DFT results

monoclinic ZrO2, Zr(i) center, charge +1, spin 1/2, about C1 symmetry, nucleus: Zr with 7 O at 2.05 to 2.28 Å, 5.32 Å from the atom with the most spin
functional: r²SCAN on HSE06 geometries
remark: hardly checked against measurements for such a metal; the orbital term is left out, and may be large; the isotropic part lacks core polarization; in a test radical the isotropic part was over 25% off the all-electron value
axial hyperfine parameter b of ⁹¹Zr (defined by A∥ = a + 2b): -0.48 MHz

ordered Hf0.5Zr0.5O2 (space group Pc), La(Hf) center, polar orthorhombic phase, Hf and Zr in alternate (001) planes, charge +2, spin 3/2, about C1 symmetry, nucleus: Zr with 7 O at 2.03 to 2.28 Å, 7.65 Å from the atom with the most spin
functional: DD-PBE0 on HSE06 geometries
remark: a lower, rearranged state exists; the defect's images may have set the spin's place; the isotropic part lacks core polarization
axial hyperfine parameter b of ⁹¹Zr (defined by A∥ = a + 2b): -1.87 MHz